Calculated properties

crystal & space group & system & experimental value & theory & remark & result \\
\hline
Ca4AsSe2Cl & I4/mmm & - & - & r2SCAN+D3(BJ) & doubtful & hole mass (harmonic mean over directions) 0.591 m_e \\
YNi3Cu2 & P6/mmm & -0.75% biaxial strain in the (0001) plane & - & MACE-MPA-0 (machine-learned potential) & - & volume 14.1 Å³ per atom \\
orthorhombic AlBNP & Pmc21, #26 & (100) in-plane biaxial strain of +3% & - & WC & - & calculated band gap 0.61 eV \\
tetragonal FH2Na2Rb & I4/mmm, #139 & - & - & SevenNet-l3i5 (machine-learned potential) & - & formation energy -0.94 eV per atom \\
rhombohedral HgNa4P2 & R-3m, #166 & - & - & PET-OMAD-S (machine-learned potential) & - & formation energy -0.35 eV per atom \\
6H-zinc sulfide & P63mc, #186 & - & ZnS (phase not stated): electronic permittivity 5.1, refractive index 2.4 (Ag-activated); ZnS (wurtzite, P63mc): size of the birefringence 0.004 (single crystal, at 1400 nm) & AK13 & - & mean electronic relative permittivity 4.784; long-wavelength refractive index (mean over directions) 2.187; birefringence (extraordinary less ordinary index) 0.007 \\
SrAuSb & P-6m2 & -0.8% uniaxial strain along [11-20] & - & r2SCAN & - & density of states within about 0.2 eV of the Fermi level 0.152 states/eV per atom; energy relative to the unstrained cell 0.614 meV/atom; uniaxial stress, positive in tension -0.832 GPa \\
orthorhombic GeO8Zr3 & Pmmm, #47 & - & - & r2SCAN+D3(BJ) & without LO-TO splitting & highest zone-center phonon 847 cm⁻¹ \\
CaPbF4 & P4/mmm & - & - & HSE12 & - & calculated band gap 6.21 eV \\
WVS3Se & P3m1 & - & - & HSE06+D3(BJ) & - & density of states within about 0.2 eV of the Fermi level 0.069 states/eV per atom; spin polarisation near the Fermi level 19.63 %; shear modulus (Hill average) 48.80 GPa; Young's modulus (Hill average) 117.6 GPa; elastic constant C11 216.6 GPa; elastic constant C12 34.44 GPa \\
hexagonal Al3Hf2MnTi & P6mm, #183 & - & - & r2SCAN & doubtful & lattice constant a 5.221 Å; lattice constant c 5.124 Å; density 7.423 g/cm³; mean distance to the nearest neighbour 2.668 Å; mean distance from Hf to its 15 nearest neighbours 3.095 Å \\
tetragonal AlKO4Sn & I-4, #82 & - & - & r2SCAN & - & volume 17.7 Å³ per atom \\
Sc2In2AlN5 & R-3m & - & - & AM05 & - & volume 11.2 Å³ per atom \\
orthorhombic PtTa & Pmma, #51 & uniaxial [001] strain of +2% & - & LDA & - & density of states within about 0.2 eV of the Fermi level 0.846 states/eV per atom; mean Fermi velocity 3.825 10⁵ m/s \\
Sc4In3N7 & R3m & -1.5% uniaxial strain along [0001] & - & PBEsol & - & lowest optical phonon at the zone centre (negative if imaginary) 68.48 cm⁻¹; mean electronic relative permittivity 9.790; long-wavelength refractive index (mean over directions) 3.129 \\
orthorhombic Cu2NbNi & Pmmn, #59 & - & - & PBEsol & - & elastic Debye temperature 397.5 K \\